First-principles data

At the r²SCAN level, Na8SeO3 (space group #221) (remark: doubtful: the cell and its end members may not have kept one structure) shows a mixing energy relative to Na2Se and Na2O in the Fm-3m structure of 106.1 meV per atom.